Computed values

Task: estimate the r²SCAN ΔSCF on r²SCAN+rVV10 geometries result for a surface Al atom (bonded to 6 Ni and 3 Al, and to C of the adsorbate; 0.1 Å below the adsorbate-free surface's top heavy atom) beside reacted hexafluorobutadiene (split into 2 × F (on Al) and C4F4 (on Al and Ni)) on pristine NiAl(110) (adsorption density 1.08 nm⁻²) (remark: its lab check passed, but had no case like this; its calibration, in a metal, may not carry over; other products may be lower).
Answer: EB(Al 2p3/2) (EF = 0, calibrated to one experimental line) 72.68 eV

Q: What does RPBE ΔSCF on r²SCAN+rVV10 geometries give for a surface Al atom (bonded to 6 Ru and 4 Al, and to Cl of the adsorbate; level with the adsorbate-free surface's top heavy atom) beside adsorbed atomic Cl on bare RuAl(110) (coverage 1.00 per nm²) (remark: its lab check passed, but had no case like this; its calibration, in a metal, may not carry over)?
A: The EB(Al 2p3/2) (EF = 0, calibrated to one experimental line) is 72.35 eV.

Q: What does PBEsol ΔSCF on r²SCAN+rVV10 geometries give for an Al atom (bonded to 3 Cl, and to 3 Ru of the surface) of intact adsorbed AlCl3 on clean Ru(0001) (adsorption density 0.99 nm⁻²) (remark: its lab check passed, but had no case like this; its calibration, in a metal, may not carry over; at best metastable, as a reacted form is lower)?
A: The EB(Al 2p3/2) (EF = 0, calibrated to one experimental line) is 73.43 eV.

Task: estimate the PBEsol ΔSCF on r²SCAN+rVV10 geometries result for a surface Al atom (bonded to 3 O, and to Cl of the adsorbate; 0.5 Å above the adsorbate-free surface's top heavy atom) beside intact adsorbed BCl3 on bare α-Al2O3 (0001) substrate (adsorption density 0.73 nm⁻²) (remark: its lab check passed, but had no case like this; its calibration, in a metal, may not carry over; at best metastable, as a reacted form is lower; a bond of the surface opens).
Answer: Al 2p3/2 core ionization energy (relative to the vacuum level of the surface with no adsorbate, calibrated using one experimental peak) 79.42 eV

Q: What does r²SCAN ΔSCF on r²SCAN+rVV10 geometries give for an Al atom (in C2H6Al; bonded to 2 C, and to 2 O of the surface) of the adsorbed product of the step O-SiMe3* + AlMe3 → O-AlMe2* + SiMe4 (earlier: SiMe3(NMe2) binds at O-H and loses NMe2 as HNMe2) on low-cristobalite SiO2 (101) facet terminated by single silanols at 4.9/nm² (adsorption density 0.61 nm⁻²) (remark: its lab check passed, but had no case like this; its calibration, in a metal, may not carry over; the product may have lower forms)?
A: The Al 2p3/2 core ionization energy (relative to the vacuum level of the surface with no adsorbate, calibrated using one experimental peak) is 79.08 eV.

Task: estimate the PBEsol ΔSCF on r²SCAN+rVV10 geometries result for a surface Al atom (bonded to 9 Al, and to O of the adsorbate; 0.1 Å above the adsorbate-free surface's top heavy atom; one of 3 alike) beside reacted O3 (split into 3 × O (on Al)) on clean Al(111) (adsorption density 0.91 nm⁻²) (remark: its lab check passed, but had no case like this; other products may be lower).
Answer: EB(Al 2p3/2) (EF = 0, calibrated to one experimental line) 73.13 eV and XPS chemical shift of Al 2p3/2 from the substrate component 0.49 eV

Task: estimate the HSE06 ΔSCF on r²SCAN+rVV10 geometries result for a surface Al atom (bonded to 3 N, and to C of the adsorbate; 0.1 Å above the adsorbate-free surface's top heavy atom; one of 2 alike) beside reacted GaMe3 (split into CH3Ga (on Al and N) and 2 × CH3 (on Al)) on pristine AlN(10-10) (adsorption density 1.08 nm⁻²) (remark: its lab check passed, but had no case like this; its calibration, in a metal, may not carry over; other products may be lower).
Answer: Al 2p3/2 core ionization energy (relative to the vacuum level of the surface with no adsorbate, calibrated using one experimental peak) 77.38 eV

Q: What does r²SCAN ΔSCF on r²SCAN+rVV10 geometries give for an Al atom (bonded to F and 2 C, and to 2 Cu of the surface) of intact adsorbed AlMe2F on clean Cu(111) (adsorption density 1.14 nm⁻²) (remark: its lab check passed, but had no case like this; its calibration, in a metal, may not carry over)?
A: The EB(Al 2p3/2) (EF = 0, calibrated to one experimental line) is 72.52 eV.